We ran a learned potential on CaBi2Se4 (space group Pm) (pair: Bi Ca) and found that its energy cost of the most favorable two-atom site exchange from a machine learning interatomic potential, in cells relaxed by that potential and not by DFT is -0.37 eV and its lowest alternative site-ordering energy with the crystal as zero, by MLIP on cells optimised with the MLIP and not DFT (smallest cells, or any cell when clearly below zero) is -11 meV/atom.
We ran r2SCAN on Mo₆Co₇ (space group R3̄m, #166) and found that its compression modulus is 236 GPa.
When calcite LuBO3 (space group R-3c) is calculated with r2SCAN, the net spin moment is 0.00 μB per atom.
When InV₂O₅ (space group C2/c, #15) (temperature: 300, grain: 50) is calculated with Boltzmann equation in r²SCAN (remark: without scattering by electrons or spins), the κ_l,avg (300 K, phonon BTE, r2SCAN) is 6.73 W/m-K, the lowest directional κ_L at 300 K (r2SCAN, phonon BTE) is 5.83 W/m-K, the lattice thermal conductivity anisotropy ratio κ_max/κ_min at 300 K (BTE, r2SCAN) is 1.25 and the isotropically averaged lattice contribution to the thermal conductivity for a crystallite size of 50 nm at 300 K (DFT, r2SCAN) is 4 W/m-K.
When BaAg₄Te₃ (space group Cmcm, #63) (wavelength: 850, thickness: 1500, diameter: 30, bias: 3, gap: HSE06, bands: hse06) is calculated with a photodiode's simulation (drift-diffusion, with HSE06's gap and carriers and r²SCAN+rVV10's spectrum), the photodiode 3 dB bandwidth is 14.969 GHz, the QE at 850 nm is 100 %, the bandwidth × quantum efficiency is 14.96 GHz and the photocurrent density at saturation is 1649.0 A/cm².
When In2C4As2N2H16S7 (space group C2/c) is calculated with HSE06, the calculated minimum vertical gap between the valence and conduction bands is 3.80 eV.
We ran r²SCAN+rVV10 on ZnBeTe2 (space group P-4m2) and found that its r2SCAN phonon thermal conductivity in the a direction at 300 K from Boltzmann transport theory is 22.65 W/m-K, its component of the lattice thermal conductivity tensor along b at 300 K (DFT-r2SCAN, BTE) is 22.65 W/m-K, its κ_ph ∥ c (300 K, BTE, r2SCAN) is 18.86 W/m-K, its κ-weighted median phonon MFP (r2SCAN, BTE, 300 K) is 119.4 nm, its κ_L (avg., isotopically pure, 300 K, r2SCAN-BTE) is 23.41 W/m-K and its four-phonon (4ph) share of scattering among the phonons responsible for heat transport at 300 K from the Peierls–Boltzmann equation in r2SCAN is 11.6 %.
We ran HSE06 on TbAgOSe (space group P4/nmm, #129) (remark: 4f levels left out) and found that its calculated band gap is 1.98 eV.
When SnP₂Se₆ (space group R3, #146) is calculated with a thermal average over PBEsol's bands (fitted to HSE06's, with spin-orbit coupling), the m*_h,cond (HSE06 bands) is 0.993 m0.
When CdS (space group P6₃mc, #186) is calculated with r2SCAN, the formation energy per atom is -0.81 eV atom⁻¹. In the lab, CdS (hexagonal, P63mc) shows a formation enthalpy of -161.9 kJ/mol.
We ran r²SCAN+rVV10 on LiLa₃Se₄ (space group Pm3̄m, #221) and found that its compression modulus is 67 GPa.
We ran r²SCAN+U on CuNi₂SeO₆ (space group P1, #1) and found that its compression modulus is 178 GPa.
When BaTi₂O₅ (space group Pnma, #62) (gap: HSE06, wavelength: 589, thickness: 500) is calculated with an independent-particle absorption spectrum (r²SCAN, shifted to HSE06's gap), the calculated blueshift of the optical absorption onset from the electronic band gap is 0.31 eV, the real part of the complex refractive index at 589 nm is 2.09 and the birefringence (λ = 589 nm) is 0.107.
We ran HSE06 on Sr₄Bi₂O (space group I4mm, #107) and found that its calculated minimum vertical gap between the valence and conduction bands is 1.60 eV.
When Dy₄ZnS₂ (space group Cmcm, #63) is calculated with r2SCAN, the shear modulus is 37 GPa and the elastic modulus is 95 GPa.
When the (100) surface of cubic SrMoO3 (space group Pm-3m) is calculated with r2SCAN, the surface formation energy is 1.31 J m-2.
When ordered inverse spinel Zn₂SnO₄ (space group P4₁22, #91) is calculated with HSE06, the calculated minimum vertical gap between the valence and conduction bands is 3.30 eV.
When Sb16Te3 (space group R-3m) is calculated with r²SCAN+rVV10, the compression modulus is 39 GPa.
When the (010) face of Ho₂Mg (space group Cmcm, #63) is calculated with r²SCAN+rVV10, the surface formation energy is 1.08 J m-2.
We ran r²SCAN, intrinsic part, bands filled at 300 K on LaHg₃ (space group P6₃/mmc, #194) and found that its r2SCAN spin Hall conductivity with spin polarization parallel to the spin current is 2 ħ/e S/cm and its σ_SH (r2SCAN) is 697 ħ/e S/cm.
When Hf2ReMn3 (space group P63/mmc) is calculated with r2SCAN, the shear modulus is 86 GPa and the elastic modulus is 215 GPa.
We ran r2SCAN on the (010) face of InNb₃O₉ (space group P2₁, #4) (remark: may be polar) and found that its surface formation energy is 0.99 J m-2.
When double perovskite Sr₂CuTeO₆ is calculated with r²SCAN+U+rVV10, the formation energy per atom is -2.14 eV atom⁻¹.
When MgAl2S4 (space group R-3m) is calculated with G0W0@r²SCAN, before the exciton, the calculated G0W0 band gap without excitonic effects is 3.91 eV.
We ran Boltzmann equation in r²SCAN+U on Na₄Fe(As₃O₉)₂·4H₂O (space group P1̄, #2) and found that its mean phonon Γ/ω (r2SCAN+U, 300 K) is 26.1 %.
We ran G0W0@r²SCAN on Ba₃Sc₂O₆ (space group I4/mmm, #139) and found that its calculated minimum direct gap minus fundamental gap from G0W0, excluding exciton binding is 0.00 eV.
We ran r2SCAN on SbCl₂F (space group P2₁/c, #14) and found that its shear modulus is 6 GPa and its elastic modulus is 14 GPa.
We ran r2SCAN on GaS₂ (space group P1̄, #2) and found that its electronic dielectric permittivity ε_el (r2SCAN meta-GGA) is 5.29.
We ran r²SCAN+U on the (11-3) surface of Ca2NiWO6 (space group P21/c) and found that its surface formation energy is 1.26 J m-2.
When LaCoNiAs₂ (space group I4̄m2, #119) is calculated with r2SCAN, the maximum local magnetic moment is 1.42 Bohr magnetons, the saturation magnetisation μ_0M_s is 0.00 T, the absolute spin polarisation at the Fermi level is 0.00 % and the ferromagnetic stabilization energy relative to the lowest competing magnetic order is -7 meV per magnetic atom.
We ran r2SCAN on AgCdTe4 (space group P21/c) and found that its calculated band gap is 0.00 eV.
We ran r²SCAN+rVV10 on the (001) surface of Ag2TeI4 (space group C2/m) (remark: perhaps lowered by a distortion) and found that its surface formation energy is 0.17 J m-2.